formula  symmetry  theory  result
Tl5Nd3  Cmcm, orthorhombic  r²SCAN  optical reflectivity R at 450 nm 55 %; optical reflectivity R at 550 nm 55 %; optical reflectivity R at 633 nm 56 %; optical reflectivity R at 650 nm 57 %
BeNa6O4  P63mc, hexagonal  r²SCAN  energy spacing of the two uppermost valence bands 0.00 eV
PdSr2Si2  C2/m, monoclinic  r²SCAN  unscreened free-electron (Drude) plasma energy 2.67 eV; minimum principal-axis bare plasma energy ħω_p,min 1.05 eV; lowest plasmon energy ħω_pl 12.54 eV; opaque-surface solar absorptance α_sol 51 %; daylight transmission at 10 nm thickness 39 %; hyperbolic bandwidth 0.38 eV
PtPd2Ni2  Immm, orthorhombic  r²SCAN  μ_Ni 0.98 μB; μ_Pd 0.30 μB; μ_Pt 0.44 μB
Au2IrLa6  P21/c, monoclinic  r²SCAN  E_f -0.62 eV per atom
RbYSe2  R-3m  r2SCAN+rVV10  energy above the hull (EAH) 0.0 meV atom⁻¹; cohesive energy 4.69 eV per atom; calculated density 4.57 g/cm^3
Na2UTiO6  R3  r2SCAN shifted to the HSE06 gap + SOC  optical absorption edge at 1 μm⁻¹ (direct transitions only) 3.74 eV; theoretical onset–gap separation (E_onset − E_gap) 0.08 eV; optical absorption edge at 10 μm⁻¹ (direct transitions only) 4.59 eV; direct-transition absorption coefficient α(589 nm) 0.00 per μm; maximum theoretical PV efficiency for a 0.5-micrometer-thick absorber (direct absorption only) 0.4 %
Rh3La4Si  Pmm2, orthorhombic  r²SCAN  Drude plasma frequency 2.69 eV; RMS Fermi velocity 3.45 ×10⁵ m/s; ρ_0 × λ 25.3 ×10⁻¹⁶ Ω m²; ħω_p,min 2.01 eV; maximum Drude plasma frequency 3.00 eV; ρ × λ (best axis) 21.0 ×10⁻¹⁶ Ω m²